Computed values

DFT (PBEsol) run on Hf2SnGeO8 (#71), 10 GPa finished: largest Sn–ligand distance in the first coordination shell = 2.079 Å, ΔV/V_0 = -4.213 %